the reaction Al(CH3)Br2* → AlBr2* + CH3* on Al/Sc-terminated Al3Sc(111)
functional: rev-vdW-DF2
Al-C bond length in the transition state (breaking bond): 2.42 angstrom
transition-state imaginary-mode wavenumber with immobile slab atoms, sign dropped: 161 cm^-1
net Bader charge of the adsorbate at the transition state: -1.23 e
ZPE difference between transition state and initial state: -0.03 eV